First-principles data

[HSE06 ΔSCF on r2SCAN geometries] m-hafnium oxide, Sc_Hf–Cu_i pair, charge -2, atom: Cu with 4 O at 1.94 to 2.43 Å, 1 Sc at 2.55 Å and 4 Hf at 2.55 to 2.84 Å, part of the defect (remark: such values missed their lab check, which had only other elements): Cu 2p XPS chemical shift vs. Cu on the Hf site (q = -3) = 2.05 eV
[HSE06 ΔSCF on r2SCAN geometries] cuprite (cuprous oxide), Cl_O–Zn_Cu pair, charge 0, atom: Cu with 1 O at 1.93 Å, 1 Zn at 2.36 Å, 2 Cu at 2.47 to 2.58 Å and 1 Cl at 2.51 Å, 1.7 Å from the defect (remark: such values missed their lab check, which had only other elements): ΔE_B(Cu 2p) relative to the perfect crystal = -0.15 eV